Simulation summary

Within ωB97M-V//r2SCAN+rVV10, the etch reaction ZrF4(s) + 4 H2(g) → ZrH4(g) + 4 HF(g) of crystalline ZrF4 [C2/c] (remark: only r2SCAN+rVV10 has a lab check's verdict) is found to have an overall reaction energy per atom removed of 11.80 eV.
The reaction Hf* + 4 Cl* + HBr(g) → Hf vacancy + HfCl3Br(g) + HCl(g) at a top Hf atom (originally bonded to 4 O and 3 Cl) on chlorinated m-HfO2(-111) with 9.2 Cl/nm² (simulation cell with a 1.31 nm² cross-section parallel to the surface) was studied in ωB97M-V//r2SCAN+rVV10 (remark: r2SCAN+rVV10 missed its lab check on which materials etch; includes the strain of a crowded layer; may include a rearrangement of the surface), where its overall reaction energy per atom removed equals 1.78 eV.